ordered La$_{2}$GaSi$_{2.5}$Ge$_{0.5}$ (C2) by DFT (r2SCAN) => density 5.596 g/cm³, mean distance to the nearest neighbour 2.628 Å, lattice constant a 6.200 Å, lattice constant b 14.03 Å, lattice constant c 6.199 Å, β of the conventional cell 91.40 °
Al$_{3}$Rh$_{2}$Ti (P4/mmm), (001) in-plane biaxial strain of -0.75% by DFT (r2SCAN) => calculated band gap 0.00 eV